Simulation summary

formula  symmetry  system  method  remark  result
AlBaGaSe₄  Ama2, no. 40  +3% uniaxial deformation along [001], cell otherwise fixed  HSE06  -  calculated minimum vertical band gap 3.490 eV
SeO2  Pmc21  +3% uniaxial strain along [010], other dimensions held  DD-r2SCANH  -  calculated bandgap 6.47 eV
Co₃GaSc₂  R-3m, no. 166  pressurized to 10 GPa  HSE03  without LO-TO splitting  maximum zone-center phonon frequency (no LO-TO splitting) 401 cm-1
ordered Mg₀.₅Zn₀.₅ZrBi  Imma, no. 74  -  PET-OMAD-S (machine-learned potential)  -  V/N 23.2 Å³/atom
AlCu₂Pt  F-43m, no. 216  -  SevenNet-0 (machine-learned potential)  without LO-TO splitting  maximum zone-center phonon frequency (no LO-TO splitting) 234 cm-1
CoNiZn₂  P4/mmm, no. 123  -  PBEsol  -  average DOS within approximately ±0.2 eV of the Fermi level 0.647 states/eV per atom; average electron speed at the Fermi level 2.772 10⁵ m/s; G_Hill 75.91 GPa; VRH-averaged elastic modulus E 199.9 GPa; elastic modulus C11 322.1 GPa; elastic modulus C12 60.09 GPa
Ti2NbAl2  Amm2  -  PBEsol  -  V/N 16.2 Å³/atom
GeHfSe₄  I4₁/a, no. 88  +2.4% uniaxial deformation along [100], cell otherwise fixed  SevenNet-0 (machine-learned potential)  without LO-TO splitting  maximum zone-center phonon frequency (no LO-TO splitting) 197 cm-1
CdCu  P-6m2, no. 187  -  mBEEF  -  V/N 16.3 Å³/atom
Ag₂Se₂Sr  P-3m1, no. 164  -  HSE06  -  calculated minimum vertical band gap 1.490 eV
Cl₆CsInK₂  R3, no. 146  under biaxial strain of +2% in the (0001) plane, other dimensions fixed  r2SCAN  -  minimum optical phonon frequency ω_min at the Γ point (imaginary modes negative) 38.49 cm-1; mean electronic dielectric constant ε_∞ 2.352; polarization-averaged long-wavelength refractive index 1.534; birefringence (n_e − n_o) -0.007
AgPdSr  P-6m2, no. 187  -  PBEsol  -  V/N 24.0 Å³/atom
Br₂H₃ITe₃Th₃  Cm, no. 8  -  rVV10  -  calculated minimum vertical band gap 1.939 eV
La4RuAu  Cmmm  -  PBEsol  -  average DOS within approximately ±0.2 eV of the Fermi level 1.110 states/eV per atom; ħω_p (directional average) 2.771 eV; direction-averaged ρλ 20.82 10⁻¹⁶ Ω m²
V2Pd5Pt  I4/mmm  -  r2SCAN  not the ground state  minimum optical phonon frequency ω_min at the Γ point (imaginary modes negative) 48.95 cm-1
ordered In₀.₂₅Ga₀.₇₅P₀.₅As₀.₅  Amm2, no. 38  -  r2SCAN  -  unit cell dimension a 4.011 Å; lattice parameter b 8.010 Å; length of lattice vector c 11.38 Å; calculated density 4.869 g cm⁻³; average distance from each atom to its closest neighbor 2.420 Å
ReO3-type CaF₆Hf  -  -  r2SCAN  doubtful: two programs disagree under PBEsol  ΔH_f -4.19 eV per atom
B₂NP  I-42d, no. 122  -  GFN1-xTB (tight binding)  without LO-TO splitting  maximum zone-center phonon frequency (no LO-TO splitting) 897 cm-1
Cd₂MgS₃  P-3m1, no. 164  -1.5% isotropic strain within the (0001) plane  PBEsol  -  E_strained − E_unstrained 4.236 meV/atom; average in-plane stress (tensile positive) -2.249 GPa
Ga₃PtY₂  Cm, no. 8  -  WC  doubtful: it includes the strain energy of another functional's geometry  ΔH_f -0.91 eV per atom
BaRaTe₆  P-4, no. 81  -  PBEsol+SOC  -  V/N 33.7 Å³/atom
ordered CuAl₀.₅In₀.₅Se₂  I-4, no. 82  -  PET-OMAD-S (machine-learned potential)  -  G_Hill 22.73 GPa; VRH-averaged elastic modulus E 61.03 GPa; highest Gamma-point phonon wavenumber of the calculated cell 334.2 cm-1; mixing enthalpy with respect to I-42d CuInSe₂ and I-42d CuAlSe₂ 3.398 meV/atom; ν_VRH 0.343; polycrystalline longitudinal sound velocity 4.210 km s⁻¹
Na2SrSnS4  I-42m  -  PBEsol+D3  -  minimum optical phonon frequency ω_min at the Γ point (imaginary modes negative) 75.85 cm-1
ordered HfS₁.₅Se₀.₅  Pm, no. 6  -  r2SCAN+rVV10+SOC  -  calculated bandgap 1.04 eV